Calculated properties

Crystal & Space group & Case & Theory & Result \\
\hline
theta-alumina & - & Re at the Al position (Re$_{\mathrm{Al}}$) (4-fold site), site fraction 1/12 & HSE06 hybrid DFT & length of lattice vector a 11.42 Å; unit cell dimension b 2.902 Å; lattice parameter c 5.898 Å; relative change in mean atomic volume 0.670 % \\
hexagonal cesium magnesium iodide & P6$_{3}$/mmc, #194 & Te at the I position (Te$_{\mathrm{I}}$), site fraction 1/18 & r2SCAN meta-GGA & length of lattice vector a 8.318 Å; lattice parameter c 7.035 Å; doped-site bond distance d$_{avg}$, averaged over the 2 nearest neighbours 2.867 Å; relative change in mean atomic volume 0.075 % \\